{"compound": "wurtzite GaN", "space_group": "P63mc", "system": "Fe on Ga's site next to a vacancy of N, charge +2, spin 2, about Cs symmetry, nucleus: Ga with 4 N at 1.94 to 1.97 Å, 3.03 Å from the atom with the most spin, mean of 2 alike", "method": "HSE06", "remark": "the isotropic part lacks core polarization", "⁶⁹Ga isotropic hyperfine coupling [MHz]": 8.64, "dipolar hyperfine coupling T(⁶⁹Ga) (A∥ = A_iso + 2T) [MHz]": 1.08}
{"compound": "β-gallium sesquioxide", "system": "Mn substitutional on Ga (Mn_{Ga}), charge 0, spin 2, on the Ga site with 6 O at a mean 2.00 Å, about C1 symmetry, nucleus: Ga with 4 O at 1.83 to 1.87 Å, 3.31 Å from the atom with the most spin", "method": "PBEsol on HSE06 geometries", "remark": "the isotropic part lacks core polarization", "⁶⁹Ga isotropic hyperfine coupling [MHz]": 12.9, "dipolar hyperfine coupling T(⁶⁹Ga) (A∥ = A_iso + 2T) [MHz]": 0.78}
{"compound": "monoclinic indium gallium zinc oxide (InGaZnO4)", "space_group": "P2/m", "system": "complex formed by an In monovacancy and a W substitutional on In (V_{In}–W_{In}), Ga and Zn ordered in rows, charge +1, spin 1/2, on the In site with 6 O at a mean 2.19 Å and the In site with 6 O at a mean 2.19 Å, about C1 symmetry, nucleus: Ga with 5 O at 1.87 to 2.16 Å, 4.78 Å from the atom with the most spin", "method": "PBEsol on HSE06 geometries", "remark": "the isotropic part lacks core polarization", "⁶⁹Ga isotropic hyperfine coupling [MHz]": -11.1, "dipolar hyperfine coupling T(⁶⁹Ga) (A∥ = A_iso + 2T) [MHz]": 0.44}